Simulation summary

1. the gas-phase dissociative electron attachment e⁻ + AlH(OMe) → AlH + OCH3⁻: PBE0-D3(BJ)//ωB97X-D3(BJ) (remark: not checked against measurements) thermochemical threshold energy at 0 K 2.00 eV
2. surface reaction NH3* → NH2* + H* over Rh(111) in the presence of 1.3 adsorbed acac groups per nm², 1.57 nm² cell, acac: acetylacetonate: optB88-vdW//rev-vdW-DF2 (remark: the same calculation in rev-vdW-DF2 missed its lab check on clean surfaces' barriers; any barrier to entering the layer is left out) energy of the transition state relative to the gas-phase reactant 0.16 eV
3. gas-phase reaction Al(hfac)3 → Al(hfac)2 + hfac, hfac: hexafluoroacetylacetonato: ωB97M-V//PBE0-D3(BJ) (remark: not checked against measurements; the program warned about an electronic state) bond dissociation enthalpy at 298 K 461.6 kJ/mol, Gibbs energy of reaction at 298 K and 1 bar 394 kJ/mol, Gibbs energy of reaction at 500 K and 1 bar 345 kJ/mol, Gibbs energy of reaction at 700 K and 1 bar 296 kJ/mol
4. diamond cubic elemental silicon, As–Zn complex (As_Si–Zn_Si), charge 0, spin 1/2, about Cs symmetry, nucleus: Si with 3 Si at 2.33 to 2.36 Å and 1 Zn at 2.41 Å, with the most spin, mean of 2 alike: DD-PBE0 on HSE06 geometries (remark: the isotropic part lacks core polarization) isotropic ²⁹Si hyperfine coupling a -53.8 MHz, axial ²⁹Si hyperfine coupling b (A∥ = a + 2b) -19.2 MHz
5. polar o-ZrO2 with 25% of the cations replaced by Ti, stress-free, one quasi-random Zr24Ti8O64 cell, single domain, axis 1 the long one and 3 along the polarization as counted from fluorite: GGA-PBEsol (remark: not checked against measurements; functionals disagree widely) piezoelectric constant d33,f of a clamped film (along c) -8.23 pm/V
6. an isolated pair of neutral N and P atoms, lowest electronic state found, spin-unrestricted: scalar-relativistic Hartree-Fock (remark: unlike r2SCAN's) net number of unpaired spins (0.8 Å apart) 2
7. low-density amorphous structure of InGaZnO4 at 5.53 grams per cubic centimetre, O atom (bonded to 3 In and 1 Zn at 1.96 to 2.30 Å), defect-free, quenched sample 1: HSE06 on r2SCAN geometries (remark: such values missed their lab check; a learned potential made the glass) quadrupole coupling C_Q of ¹⁷O 3.35 MHz
8. slab model of the orthorhombic Pca21 ZrO2 (011) surface (free-standing, 8 cation layers), polar axis c, in-plane lattice relaxed, with areas as cut, with 1 × (OH⁻ added on the positive face and H⁺ added on the negative face) per 38 Å² cell: r2SCAN+rVV10 (remark: not checked against measurements) mean bond length in cation layer 1 (counted from the polarization's positive face) 2.087 Å, mean bond length in cation layer 2 (counted from the polarization's positive face) 2.138 Å, mean bond length in cation layer 3 (counted from the polarization's positive face) 2.150 Å, mean bond length in cation layer 4 (counted from the polarization's positive face) 2.144 Å, mean bond length in cation layer 5 (counted from the polarization's positive face) 2.142 Å, mean bond length in cation layer 6 (counted from the polarization's positive face) 2.141 Å
9. amorphous In-Zn-O with In:Zn = 1:3, Zn atom (bonded to 4 O; 3.49 Å from the defect) at an O vacancy holding one H (charge +1; as H on metal; the missing O was bonded to 1 In and 3 Zn; nearest metals Zn at 1.9 Å, In at 2.1 Å, Zn at 2.3 Å, Zn at 2.8 Å and Zn at 3.2 Å): LAK on r2SCAN geometries (remark: such values missed their lab check; a learned potential made the glass) quadrupole coupling C_Q of ⁶⁷Zn 29.4 MHz
10. SnF4(001), reaction Sn* + 4 F* + 3 CH3SH(g) → Sn vacancy + SnF(SCH3)3(g) + 3 HF(g) at a top Sn atom (originally bonded to 6 F), 1.65 nm² cell: RPBE//r2SCAN+rVV10 (remark: r2SCAN+rVV10 missed its lab check on which materials etch) overall reaction energy per atom removed 1.04 eV
11. dissociation of AlCl3* into AlCl2* and Cl* on the Al-terminated θ-CuAl2(001) surface precovered with 21.9 Cu atoms/nm², 1.46 nm² cell: harmonic transition-state theory on rev-vdW-DF2 (remark: this method missed its lab check on clean surfaces' barriers; the surface itself rearranges; the layer rearranges into a lower form than its reference; an adsorbed state may be short-lived; the layer has a lower arrangement that the search missed; the barrier may be too high, as the path starts above the reactants' lowest state; the saddle has no imaginary mode on a rigid slab; counts from the reactant's rearranged layer; the top may be too high, as its layer is in a higher form than the reactant's; the layer is metastable; the saddle is mainly another motion than the bond's breaking; may be too fast, as any rise to the separated fragments isn't counted) log10 of the forward rate constant in s⁻¹ (200 °C) 4.0, log10 of the forward rate constant in s⁻¹ (300 °C) 5.5, log10 of the forward rate constant in s⁻¹ (400 °C) 6.5
12. Cu2O(100) surface bearing 5.6 bridging OH groups per nm², representing the native oxide of copper, reaction Hf(NMe2)4 → Hf(NMe2)3* + NMe2* (Hf(NMe2)4 = tetrakis(dimethylamido)hafnium) at a full inhibitor layer of butylphosphonic acid (bound by BuPO3H2 + OH* → PC4H10O3* + H2O; 5.6 per nm²), less one molecule per cell,, 1.43 nm² cell, gas at 10 Pa: transition-state theory on optB88-vdW//r2SCAN+rVV10 (remark: not checked against measurements; from a constrained structure, not a true saddle; the final products' energy is unknown; the reference layer relaxed to a lower form; with estimated vibrations) log10 of the net rate per site in s⁻¹, ignoring competing reactions (150 °C) -92.7, log10 of the net rate per site in s⁻¹, ignoring competing reactions (250 °C) -76.0, log10 of the net rate per site in s⁻¹, ignoring competing reactions (350 °C) -64.6
13. the reaction AlH2(N(CH3)3)* → AlH2* + N(CH3)3* on Al/Ir-terminated IrAl(110): harmonic transition-state theory on optB88-vdW//rev-vdW-DF2 (remark: the same calculation in rev-vdW-DF2 missed its lab check on barriers; a bond is so stretched that an adsorbate may be little more than its pieces; only an estimate, as no saddle converged) log10 of the forward rate constant in s⁻¹ (200 °C) 5.4, log10 of the forward rate constant in s⁻¹ (300 °C) 6.9, log10 of the forward rate constant in s⁻¹ (400 °C) 8.0, log10 of the backward rate constant in s⁻¹ (300 °C, per site at unit coverages) 7.8
14. single gas-phase pair of neutral F and Ti atoms, lowest electronic state found, classical scattering by the repulsive part of the potential, by centre-of-mass energy: scalar-relativistic ωB97M-V (remark: not checked against measurements) momentum-transfer cross section (at 100 eV) 2.17 Å², momentum-transfer cross section (at 300 eV) 1.26 Å², momentum-transfer cross section (at 1000 eV) 0.615 Å², momentum-transfer cross section (at 3000 eV) 0.255 Å²
15. a-Si3N4 (NH2 areal density = 4.3 nm⁻², NH areal density = 4.3 nm⁻²), etch step (*N)2(*NH)Si(NH2) + H2O(g) → (*N)(*NH)Si(NH2)(OH) + *NH (H2O breaking the Si-N back bond (to *N)), at the Si that starts bonded to N at 1.71, N at 1.71, N at 1.81 and N at 1.85 Å, whose 1.85 Å bond breaks, 1.16 nm² cell: rev-vdW-DF2//r2SCAN+rVV10 (remark: not checked against measurements; one patch of a glass that a learned potential made; one site of one small amorphous model; the surface is metastable, as it has a lower form) adsorption energy before reaction (negative if bound) -0.66 eV
16. clean Ru(0001), reaction Hf(NMe2)4 → C8H23HfN4* + H* (by C-H scission; Hf(NMe2)4 = tetrakis(dimethylamido)hafnium) at a full inhibitor layer of acetic acid (bound by AcOH → C2H3O2* + ½ H2; 7.6 per nm²), less one molecule per cell,, 1.57 nm² cell: rev-vdW-DF2//r2SCAN+rVV10 (remark: not checked against measurements; a product has no bond to the surface, and might desorb) reaction energy (from the separated reactants to the adsorbed products) 0.45 eV
17. zinc blende indium monophosphide [F-43m], F substituting for P, neutral, F relaxed off the site, like an interstitial beside a vacancy, 1e20 defects/cm³: HSE06 (partly with r2SCAN force constants) + T-matrix and Boltzmann transport (remark: the same calculation in r2SCAN missed its lab check; rough, as an atom is too loosely held to be harmonic) mean phonon-defect scattering rate (0.5 THz) 0.24 ns⁻¹, mean phonon-defect scattering rate (1 THz) 7.9 ns⁻¹, mean phonon-defect scattering rate (1.5 THz) 88 ns⁻¹, mean phonon-defect scattering rate (2 THz) 60 ns⁻¹, mean phonon-defect scattering rate (3 THz) 76 ns⁻¹
18. a (110) superlattice of rock-salt MgO and BeO, 2 and 2 cation planes in turn, stress-free: HSE06 on r2SCAN+rVV10 geometries (remark: not checked against measurements; the rock-salt cell is probably only metastable) energy relative to 0.5 rock-salt MgO + 0.5 wurtzite BeO 421.7 meV per formula unit
19. surface reaction Al(CH3)2Cl* + ScCl3* ⟶ Al(CH3)2Cl2* + ScCl2* on the Al/Sc-terminated Al3Sc(111) slab: RPBE//rev-vdW-DF2 (remark: this method puts whole depositions too far uphill) reaction energy (each species adsorbed separately) 0.94 eV
20. amorphous Al2O3 with 7.2 OH/nm², reaction O-[C3H7Cl2Si]* + MoO2Cl2 → O-MoOCl2(O[C3H7Cl2Si])* at a full inhibitor layer of trichloro(propyl)silane (bound by Si(nPr)Cl3 + H* → SiC3H7Cl2* + HCl; 2.7 per nm²), less one molecule per cell,, 1.11 nm² cell: rev-vdW-DF2//r2SCAN+rVV10 (remark: not checked against measurements; one patch of a glass that a learned potential made; the slab has a lower form) reaction energy (from the separated reactants to the adsorbed products) -0.70 eV
21. amorphous In-Ga-Zn oxide (In:Ga:Zn = 1:1:4), Zn atom (bonded to 4 O at 1.91 to 2.03 Å), defect-free, quenched sample 3: r2SCAN with semicore states (remark: such values missed their lab check; a learned potential made the glass) quadrupole coupling C_Q of ⁶⁷Zn -21.6 MHz
22. bare TiN (100) substrate, C atom (in C4H12NSi; bonded to 3 H and Si; one of 2 alike) of the adsorbed product of the step SiMe2(NMe2)2 → SiMe2(NMe2)* + NMe2*, coverage 0.86 per nm²: r2SCAN ΔSCF on r2SCAN+rVV10 geometries (remark: not checked against measurements; the product may have lower forms; the hole is probably overscreened in this small cell) core-level C 1s binding-energy shift (relative to C bonded to 3 H and Si in gaseous SiMe2(NMe2)2, after adding the adsorbate-free surface's work function) -2.08 eV, final-state (screening) part of the C 1s shift (relative to C bonded to 3 H and Si in gaseous SiMe2(NMe2)2, after adding the adsorbate-free surface's work function) -1.71 eV
23. Ti in the Σ = 5 (310) symmetric tilt boundary of fcc Ir, tilt axis [001], 1.07 solute atoms per nm²: r²SCAN (remark: this method missed its lab check) segregation energy from its most stable site in bulk Ir (negative if bound) (most stable site) -0.24 eV
24. wurtzite BeO [P63mc], interstitial H, charge +1: HSE (remark: its small supercell probably lowers the symmetry; rough, as an atom is too loosely held to be harmonic) stretching force constant between H and O (the nearest O) 50.7 eV/Å², stretching force constant between H and Be (the nearest Be) 3.3 eV/Å², stretching force constant between H and Be (the 2nd to 3rd nearest Be) 2.0 eV/Å², stretching force constant between H and Be (the 4th nearest Be) 1.9 eV/Å², stretching force constant between H and O (the 2nd to 3rd nearest O) -0.7 eV/Å², stretching force constant between H and O (the 4th nearest O) -0.7 eV/Å²
25. amorphous SiC:H with a hydrogen content of 42 at.% (simulation cell Si40C44H60), reaction Si-CH3 + HF → Si-F + CH4 of one molecule with one Si-CH3 bond, at one 1.85 Å bond picked for a low transition state, with the attacked Si bonded to 4 C, and the leaving C to 3 H and 1 Si at angles of 105°, 111° and 116° to the bond: rev-vdW-DF2 on r2SCAN+rVV10 geometries (remark: not checked against measurements; the glass is a bond-switching model) energy of the molecule beside the bond before it reacts (relative to the free gas and the empty glass) -0.42 eV
26. O-covered Al(111) at a coverage of 4.8 O atoms/nm², starting from the clean surface, reaction 1/2 O2(g) → O(surface), 0.83 nm² cell: RPBE//r2SCAN+rVV10 (remark: r2SCAN+rVV10 missed its lab check) mean reaction energy (from zero up to this coverage) -4.06 eV, mean reaction energy (from 3.6 per nm² up to this coverage) -4.16 eV
27. Hf(NH3)I3* → Hf(NH2)(HI)I2* on Hf/N-terminated HfN(100): r2SCAN+rVV10//rev-vdW-DF2 (remark: this method puts whole depositions too far uphill; the program warned about an electronic state) reaction energy (each species adsorbed separately) 0.93 eV
28. gaseous Co(CO)2(NO)(N2), name: dicarbonyl(dinitrogen)(nitrosyl)cobalt: ωB97M-V//ωB97X-D3(BJ) (remark: spin-contaminated) Co 3d share of the orbital emptied by vertical ionization 42 %, N 2p share of the orbital emptied by vertical ionization 28 %, O 2p share of the orbital emptied by vertical ionization 22 %, root-mean-square radius of the orbital emptied by vertical ionization 1.6 Å
29. fully strained (unrelaxed in-plane) epitaxial W layer on Pd(110), 1 monolayer: r2SCAN+rVV10 (remark: the slab's magnetism may be an artefact) work function 4.40 eV, shortest distance from the first layer to substrate Pd 2.53 Å, Bader charge per atom of the first layer 0.66 e, magnitude of the top layer's Hirshfeld spin moment per atom 0.01 μB, top layer's d-band centre relative to the Fermi level -0.38 eV
30. gas-phase dissociative ionization e⁻ + CF3C≡CH → CF3 + C2H⁺ + 2 e⁻, parent molecule: 3,3,3-trifluoropropyne: ωB97M-V//ωB97X-D3(BJ) thermochemical threshold energy at 0 K 16.95 eV
31. monoclinic HfO2 [P21/c], F on O's site next to interstitial H, charge 0, on the O site with 3 Hf at 2.04 to 2.14 Å, atom: F with 3 Hf at 2.15 to 2.28 Å and 5 O at 2.52 to 2.64 Å, part of the defect: r²SCAN Bader charge of F (ground state) -0.79 e
32. silicon-terminated (10-11) surface of C40 VSi2, flat and clean, cut with its top layer 0.60 Å above the next (Si) layer, primitive surface cell: LAK + Boltzmann transport (remark: the same calculation in r2SCAN missed its lab check on pure metals) diffuseness 1 - p of electron scattering (share of drift momentum lost, 0 if specular) 0.576, added resistivity times thickness per surface of a thick film (averaged over current directions) 21.10 μΩ cm nm, added resistivity times thickness per surface of a thick film (current along [1-210]) 17.55 μΩ cm nm, added resistivity times thickness per surface of a thick film (current along [10-1-2]) 24.69 μΩ cm nm, diffuseness 1 - p of electron scattering (share of drift momentum lost, 0 if specular) (before relaxation) 0.590, added resistivity times thickness per surface of a thick film (if it were fully diffuse) 36.62 μΩ cm nm